Simulation summary

We ran ωB97M-V/C-PCM//B3LYP-D4 on the aqueous cleavage of the Si-N bond of Si(SiH3)(NH2)2-NHSiH3 (a cluster model of silicon-rich nitride) by HF with H3O⁺ (3 additional explicit water molecules, 1 M preassociated etchant, associative pathway) (remark: this method missed its lab check; the change with temperature is unreliable; probably overstates the barrier, as another protonated group would leave first; ωB97M-V's Si-N barriers are far below those from measured etch rates) and found that its log10 of the Eyring rate constant per bond (s⁻¹) at 80 °C and 1 M preassociated etchant is 5.9. We ran HSE06 on r²SCAN geometries on an O atom (bonded to 2 In and 1 Ga; 2.67 Å from the defect) at interstitial H (charge -1; as H on metal; nearest metals Zn at 1.7 Å, In at 1.9 Å, In at 2.8 Å, Zn at 3.0 Å and Zn at 3.2 Å) in a-InGaZnO (In:Ga:Zn = 3:1:2) (remark: such values missed their lab check; a learned potential made the glass; usually not the lowest form at this charge; includes a lasting rearrangement of the glass) and found that its ¹⁷O C_Q is 5.82 MHz. When alpha-Al₂O₃ (R-3c) is calculated with r²SCAN, the highest phonon wavenumber in a supercell of 190 sites, excluding LO-TO splitting is 877 cm⁻¹. When a C atom (bonded to 2 H, C and Ru) of intact adsorbed (2,4-dimethylpentadienyl)(ethylcyclopentadienyl)ruthenium on amorphous SiO₂ after drying, with 1.4 free OH/nm² and exposed, strained Si centers (areal coverage of 0.69 per square nanometer) is calculated with r²SCAN ΔSCF on r²SCAN+rVV10 geometries (remark: its lab check passed, but had no case like this; one small patch, and a learned potential made the glass; the surface is metastable, as it has a lower form), the EB(C 1s) (adsorbate-free surface E_vac = 0, calibrated to one experimental line) is 290.40 eV. When a vacuum-separated ZrO₂ (-111) slab containing 6 cation layers and constructed from the monoclinic structure (space group P21/c) (clean surfaces, 2 Al substituting for Zr and 1 O vacancy per 44 Å² cell, dopants in the surface cation layer) is calculated with r²SCAN+rVV10 (remark: not checked against measurements), the average ECN of Al is 4.35, the mean distance from Al to its bonded neighbours is 1.831 Å, the average Bader charge of Al is 2.49 e, the distance between the two closest Al atoms is 3.25 Å, the separation of the closest Al–V_O pair is 2.34 Å and the average change in host bond vectors far from the dopant sites is 0.01 Å. When the reaction Ta(NH3)F4* → Ta(NH2)F4* + H* on N-terminated ε-TaN(10-11) is calculated with rev-vdW-DF2 (remark: this method puts whole depositions too far uphill), the ΔrE for separately adsorbed species is -1.08 eV. When La-doped, O-deficient anatase TiO₂ (2 La_Ti + 1 V_O in 16 f.u.) (most stable of the configurations tested, unstressed, P1 space group, axes in the ideal anatase setting with a ≤ b) is calculated with GGA-PBEsol (remark: not checked against measurements; the anatase cell is partly reconstructed; functionals give different space groups), the lattice parameter along the a axis is 3.781 Å, the cell parameter along the b axis is 3.834 Å, the c-axis length is 9.749 Å, the V/Z is 35.32 Å^3 and the max. cell-angle deviation from 90° is 1.4 deg. We ran DD-PBE0 on interstitial H in amorphous In-Ga-Zn oxide (In:Ga:Zn = 3:2:1) (174-atom sample no. 1, Fermi level at the conduction band minimum, against ½H2) (remark: a learned potential made the glass; the activation energy is too high, to judge by measurements) and found that its ΔEf(min) + ΔEm(long-range) for charge state +1 is 0.50 eV. When zinc-blende GeSi (F-43m) (ordered model, 300 K, relaxation-time approximation) is calculated with r²SCAN + Boltzmann transport (3- and 4-phonon and isotope scattering) (remark: the real, disordered material conducts heat much less well), the phonon frequency at 10% cumulative lattice thermal conductivity is 0.75 THz, the phonon frequency at 50% cumulative lattice thermal conductivity is 2.1 THz and the phonon frequency at 90% cumulative lattice thermal conductivity is 4.0 THz. We ran HISS on a Si dangling-bond center (•Si≡N3) with its Si replaced by Sb near the interface between SiO₂ and the underlying Si₃N₄ (2.0 Å into the a-Si₃N₄ from interface 1) (remark: one site in one model; not checked against measurements) and found that its passivation reaction energy (negative if exothermic) exchanging atoms with rhombohedral Sb and Si (Fermi level at mid-gap of amorphous Si3N4) is 1.15 eV. We ran r²SCAN+rVV10 on the reaction B-N + H2 → B-H + H-N of one molecule with one B-N bond in threefold-coordinated (sp²) amorphous BN (at a typical 1.44 Å bond making B–N–B angles of 110° and 119°, target B bonded to 3 N, leaving N to 3 B) (remark: barely checked against measurements; the glass is a bond-switching model; other bonds change too; probably about 0.2 eV too low, to judge by coupled cluster on molecules) and found that its ETS (vs. free gas + empty glass) is 1.95 eV and its transition-state energy above the molecule's lowest state beside the bond is 2.02 eV. We ran ωB97M-V//r²SCAN+rVV10 on the reaction [C4H9S]* + HfCl4 → Cl* + [C4H9S]HfCl3 at a full inhibitor layer of butanethiol (bound by BuSH + OH* → C4H9S* + H2O; 3.1 per nm²) on amorphous Ta2O5 with 4.7 OH per nm² (1.27 nm² cell) (remark: not checked against measurements; one patch of a glass that a learned potential made; the slab has a lower form) and found that its reaction energy from the separated reactants to the separated products is 0.88 eV. We ran r²SCAN on an O atom (bonded to 2 Ga and 1 Zn; 3.00 Å from the defect) at an O vacancy (charge 0; the missing O was bonded to 2 In and 1 Ga; nearest metals Ga at 1.6 Å, In at 1.7 Å, In at 2.2 Å, Zn at 3.8 Å and In at 3.9 Å) in amorphous In-Ga-Zn oxide (In:Ga:Zn = 2:1:1) (remark: such values missed their lab check; a learned potential made the glass; the sign means little, as η is near 1) and found that its ¹⁷O C_Q is 4.74 MHz and its η (EFG) is 0.91. When an In atom (bonded to 5 O at 2.08 to 2.26 Å) in a-InGaZnO (In:Ga:Zn = 1:3:2) (melt-quench model no. 1, without defects) is calculated with LAK on r²SCAN geometries (remark: such values missed their lab check, which had only other elements; a learned potential made the glass), the ¹¹⁵In C_Q is -277 MHz. We ran ωB97M-V//ωB97X-D3(BJ) on the reaction ClCO⁺(g) → CCl(g) + O⁺(g) (remark: not checked against measurements; unsure, as CCSD(T) disagrees) and found that its dissociation energy at 0 K is 12.72 eV. When the gas-phase dissociative ionization e⁻ + SnH2(OH)2 → SnH(OH)2 + H⁺ + 2 e⁻ is calculated with CCSD(T)//ωB97X-D3(BJ) (remark: not checked against measurements), the thermochemical threshold at 0 K is 16.73 eV.